Calculated properties

Formula & Space group & System & Method & Remark & Result \\
\hline
pristine TiN (100) facet & - & C atom (bonded to 3 H and O; one of 3 alike) of intact adsorbed Si(nPr)(OMe)3, surface coverage 0.56 nm⁻² & RPBE ΔSCF on r²SCAN+rVV10 geometries & not checked against measurements; the hole is probably overscreened in this small cell & core-level C 1s binding-energy shift (relative to C bonded to 3 H and O in gaseous Si(nPr)(OMe)3, a mean over 3 such atoms, after adding the adsorbate-free surface's work function) -2.02 eV \\
rutile GeO2 & P42/mnm & Cd on Ge's site, charge -1, spin 1/2, about D2h symmetry, nucleus: Ge with 6 O at 1.87 to 1.91 Å, 5.76 Å from the atom with the most spin, mean of 2 alike & r²SCAN on HSE06 geometries & the isotropic part lacks core polarization & a_iso(⁷³Ge) 0.93 MHz; anisotropic ⁷³Ge hyperfine coupling constant b (A∥ = a + 2b) -0.02 MHz \\
periclase (MgO) & - & complex of a Ti substitutional on Mg and an Al substitutional on Mg, charge 0, spin 3/2, about C2v symmetry, nucleus: O with 5 Mg at 2.00 to 2.10 Å and 1 Ti at 2.23 Å, 2.23 Å from the atom with the most spin, mean of 2 alike, the lower in isotropic coupling's size of 2 such & HSE06 & - & isotropic ¹⁷O hyperfine constant A_iso -1.66 MHz; A_dip(¹⁷O) (A∥ = A_iso + 2A_dip) 1.23 MHz; CQ(¹⁷O) -0.12 MHz; spin density integrated over the atom's Voronoi cell 0.070 electrons; p contribution to the site's PAW-sphere spin magnetisation 0.014 electrons \\
wurtzite GaN & P6_3mc & complex of a Mn substitutional on Ga and a Mg substitutional on Ga, charge 0, spin 3/2, about Cs symmetry, nucleus: Mn with 4 N at 1.81 to 1.94 Å, part of the defect and with the most spin & DD-PBE0 on HSE06 geometries & transition-metal guests' couplings missed their lab check; the orbital term is left out, and may be large & A_iso(⁵⁵Mn) -89.8 MHz; ⁵⁵Mn anisotropic hyperfine coupling b (A∥ = a + 2b) -39.5 MHz \\
interstitial oxygen near the interface between HfO2 and Si(001) & - & 0.5 Å into the amorphous HfO2 from interface 1, the upper (001) face of Si against HfO2, bonded to 1 Hf + 2 Si at charge 0, bonded to 1 Hf + 1 Si at charge -2 & r2SCAN & one site in one model; shallow levels aren't counted; the defect moves or rebonds away from this site & stable charge state throughout the Si band gap 0.00 e \\
β-Ga2O3 & - & Fe substitutional on Ga, octahedral Ga site, charge state +1, 2 unpaired electrons & PBEsol & sensitive to a small gap between the defect's levels & k_stretch(Fe–O) for the nearest O 7.5 eV/Å²; k_stretch(Fe–O) for the 2nd–3rd closest O atoms to Fe 7.9 eV/Å²; k_stretch(Fe–O) for the 4th nearest O 5.4 eV/Å²; Fe–O stretching force constant for the 5th to 6th nearest O atoms 3.4 eV/Å² \\
monoclinic ZrO2 & - & W substitutional on Zr, charge +1, spin 1/2, about C1 symmetry, nucleus: W with 7 O at 1.91 to 2.24 Å, part of the defect and with the most spin & r²SCAN on HSE06 geometries & - & spin density integrated over the atom's Voronoi cell 0.737 electrons \\
the aqueous cleavage of the Ge-Ge bond of Ge(GeH3)2(OH)-GeH3 (a cluster model of germanium) by NH2O⁻ & - & 3 further explicit waters, etchant at 1 mol/L, associative path & ωB97M-V/C-PCM//B3LYP-D4 & this method missed its lab check; ωB97M-V's barriers for Ge and SiGe are far above those from measured etch rates & Gibbs free energy of activation ΔG‡ at 25 °C for the greatest climb from the reactants or any previously reached minimum 70.2 kJ/mol; base-10 logarithm of the per-bond Eyring rate in s⁻¹ at 25 °C and an etchant concentration of 1 mol L⁻¹ 0.5 \\
vapor-phase conversion of MoO2F2 and BCl3 into MoO2ClF and BCl2F by exchange of ligands & - & - & transition-state theory with Eckart tunneling on CCSD(T)//ωB97X-D3(BJ) & not checked against measurements; its basis overbinds saddles with such heavy atoms, so the barrier is probably too low & log10 of the bimolecular rate constant in cm³/(molecule·s) at 100 °C (high-pressure limit) -15.7; log10 of the bimolecular rate constant in cm³/(molecule·s) at 200 °C (high-pressure limit) -15.4; log10 of the bimolecular rate constant in cm³/(molecule·s) at 300 °C (high-pressure limit) -15.2; log10 of the bimolecular rate constant in cm³/(molecule·s) at 400 °C (high-pressure limit) -15.0 \\
reaction H2* → 2 H* on Si-terminated Mo3Si(110) precovered with 8.9 Si per nm² & - & slab area 1.35 × 10⁻¹⁴ cm² per cell & RPBE//rev-vdW-DF2 & DFT didn't follow the whole path & forward barrier Ea,fwd, referenced to the adsorbed reactant 0.52 eV; transition-state energy relative to the separately adsorbed products 1.22 eV; transition-state level on the energy profile, with the gas-phase reactant as zero 0.54 eV \\
CH2NH2* → CHNH2* + H* on Al/Ru-terminated RuAl(110) & - & - & rev-vdW-DF2 & this method missed its lab check & forward barrier Ea,fwd, referenced to the adsorbed reactant 0.30 eV \\
ZB GaAs & - & Co at an interstitial site, defect charge +1, spin moment 2 μB, phonon-electron scattering not included & PBEsol (partly with r²SCAN force constants) + T-matrix and Boltzmann transport & the same calculation in r2SCAN missed its lab check on dopants that give free carriers; the defect's scattering is probably a little low; leaves out scattering by the defect's spin or reorientation & lattice thermal conductivity (LTC) with 1 × 10^17 defects/cm^3 at T = 300 K 35.9 W m⁻¹ K⁻¹; phonon thermal conductivity at 300 K and a defect density of 1 × 10¹⁸ cm⁻³ 35.6 W m⁻¹ K⁻¹; κph (T = 300 K, n_def = 1 × 10¹⁹ cm⁻³) 33.3 W m⁻¹ K⁻¹; lattice thermal conductivity (LTC) with 1 × 10^20 defects/cm^3 at T = 300 K 24.1 W m⁻¹ K⁻¹; lattice thermal conductivity at 300 K for a defect concentration of 1 × 10²¹ cm⁻³ 11.8 W m⁻¹ K⁻¹ \\
GeH2(SiH3)-H + H2O2 + HCl in water, oxidation at the Ge-H bond (cluster model of SiGe) & - & 3 additional explicit water molecules, 1 M preassociated etchant, single-step oxidation & r²SCAN-D4/SMD//B3LYP-D4 & this method missed its lab check; the change with temperature is unreliable; B3LYP-D4 and ωB97M-V disagree, so the saddle may be misplaced; ωB97M-V's barriers for Ge and SiGe are far above those from measured etch rates & base-10 logarithm of the per-bond Eyring rate in s⁻¹ at 80 °C and a pre-associated etchant concentration of 1 mol L⁻¹ 0.6 \\
TS(TaI5 + SiHCl3 → Ta(SiCl3)I4 + HI, gas-phase silylation) & - & on the S = 0 spin surface & ωB97X-D3(BJ) & - & r(Ta–I) for the bond being broken 3.40 Å; bond order (Mayer) of the Ta–I bond undergoing cleavage 0.37; r(H–Si) for the bond being broken 1.99 Å; bond order (Mayer) of the H–Si bond undergoing cleavage 0.11; interatomic distance R(Ta-Si) of the incipient bond 2.69 Å; Mayer bond order (MBO) of the Ta–Si bond being formed 0.78 \\
amorphous In-Zn oxide (In:Zn = 1:5) & - & O atom (bonded to 2 In and 2 Zn; 3.18 Å from the defect) at interstitial H (charge +1; as a hydroxyl; nearest metals Zn at 2.2 Å, Zn at 2.4 Å, Zn at 2.5 Å, Zn at 2.6 Å and Zn at 3.0 Å) & HSE06 on r²SCAN geometries & such values missed their lab check; a learned potential made the glass; includes a lasting rearrangement of the glass & ¹⁷O QCC (C_Q) 2.66 MHz \\
bare (001) surface of C54-TiSi2 & - & surface Ti atom (bonded to 5 Si, and to 2 C of the adsorbate; level with the adsorbate-free surface's top heavy atom) beside intact adsorbed Mo(CO)6, surface coverage 0.64 nm⁻² & RPBE ΔSCF on r²SCAN+rVV10 geometries & its lab check passed, but had no case like this; the thin slab distorts; the surface is metastable, as it has a lower form; at best metastable, as a reacted form is lower & XPS chemical shift of Ti 2p3/2 from the substrate component 0.66 eV \\